First-principles data

Formula, Symmetry, System, Theory, Remark, Energy of substitution [eV]
Pt2Pd4GeSi2, P1, "Ni substituting for Pt (3-fold site), 1 in 6", DFT-PBEsol, -, 0.48
2H-YCuO2, P63/mmc, "Hg(Cu), 1 of 8 replaced", DFT-HSE06, -, 2.33
ordered InSe0.125S0.875, Pm, "As(S) (site 4 of 7), 1 of 14 replaced", MACE-MPA-0+D3(BJ) (machine-learned potential), doubtful: it relaxed to a cell whose proportions differ from the given one's by over 8%, 1.54
ordered Sn0.125Ge0.75Si0.125, I-4, "Al(Ge) (site 2 of 3), 1 of 24 replaced", DFT-PBEsol, -, 0.35
ZrTi5NbN7, Cm, "Se(N) (site 1 of 7), 1 of 21 replaced", MACE-MPA-0 (machine-learned potential), -, 3.73
W6IrCo, Pm-3, "Au(Ir), 1 of 4 replaced", DFT-PBEsol, -, 1.49
orthorhombic perovskite LaGaO3, -, "Ti(La), 1 of 8 replaced", DFT-HSE06, doubtful: it includes the strain energy of another functional's geometry, 3.43
V7Rh, Im-3m, "Au(Rh), 1 of 4 replaced", DFT-PBEsol, -, 1.13
Cd3HgS2Se2, R3m, "Ga substituting for Hg, 1 in 4", DFT-PBEsol, doubtful, -0.45
MgZr2In, P4/mmm, "Pb(Mg), 1 of 8 replaced", SOGGA, doubtful: it includes the strain energy of another functional's geometry, -0.38
Mg2BeCdS4, R3m, "In(Cd) (site 1 of 2), 1 of 6 replaced", optB86b-vdW, doubtful: it includes the strain energy of another functional's geometry, 1.18
ZrVI6, P-31m, "Te(I), 1 of 18 replaced", PET-OMat-S+D3(BJ) (machine-learned potential), not the ground state, 1.34
In5GaP5Sb, Pmm2, "Se(P) (site 3 of 5), 1 of 20 replaced", DFT-HSE06, -, 0.38
IrGe4, P3121, "Au(Ir), 1 of 6 replaced", DFT-HSE06, -, 2.20
Ni2SbTe3, P-3m1, "Mn(Ni) (next to 6 Te), 1 of 12 replaced", OFR2, doubtful: it includes the strain energy of another functional's geometry, 0.20
CrNi7, P4/mmm, "Mo(Cr), 1 of 4 replaced", DFT-r2SCAN, doubtful: it includes the strain energy of another functional's geometry, -0.39
In3Ga2AlN6, P2, "O substituting for N (next to 2 Ga and 2 In), 1 in 12", DFT-PBEsol, doubtful: it relaxed to a cell whose proportions differ from the given one's by over 8%, -1.76
Pb6Se5, C2/m, "Ga(Pb) (site 2 of 2), 1 of 18 replaced", DFT-r2SCAN, -, 0.56
keatite (SiO2), P43212, "Se(Si) (site 1 of 2), 1 of 12 replaced", DFT-HSE06, doubtful: it includes the strain energy of another functional's geometry, 8.73
rhombohedral Al4C3, -, "As(C) (5-fold site), 1 of 27 replaced", DFT-PBEsol, -, 2.62
hexagonal perovskite Ba5Nb4O15, -, "Mn(Nb) (3-fold site), 1 of 4 replaced", DFT (LDA), doubtful: it includes the strain energy of another functional's geometry, 5.31
Gd2Mo3O12, P-421m, "Cl substituting for O (site 3 of 4), 1 in 24", MS1, doubtful: it includes the strain energy of another functional's geometry, 2.76
delta-WN, P-6m2, "Ag(W), 1 of 18 replaced", r2SCAN-L, doubtful: it includes the strain energy of another functional's geometry, 0.24
LiZn2GaSe4, I-42m, "Al(Ga), 1 of 4 replaced", DFT-PBEsol, -, -0.67
HfZrPd2Cu2Al2, P-4m2, "Si substituting for Al (site 1 of 2), 1 in 8", DFT-HSE06, doubtful: it includes the strain energy of another functional's geometry, 0.38
zircon LuVO4, -, "Br(O), 1 of 24 replaced", DFT-r2SCAN, -, 4.57
Pd4Ag5, C2/m, "Pt substituting for Pd (next to 8 Ag and 4 Pd), 1 in 16", PET-OMat-S (machine-learned potential), -, 0.20
Ti3AlC, Pm-3m, "Ta(Ti), 1 of 24 replaced", MACE-MPA-0 (machine-learned potential), -, 0.37
beta-MoGe2, I4/mmm, "Fe substituting for Ge, 1 in 18", DFT-HSE06, -, 1.10
TiMo2Mn, F-43m, "Fe(Mn), 1 of 8 replaced", MACE-MPA-0 (machine-learned potential), -, 0.32
WN2, Fd-3m, "Mo(W), 1 of 8 replaced", DFT (LDA), doubtful: it includes the strain energy of another functional's geometry, 0.42
Sn5BiSe6, C2/m, "Pb(Sn) (site 3 of 3), 1 of 20 replaced", DFT-PBEsol, -, -0.16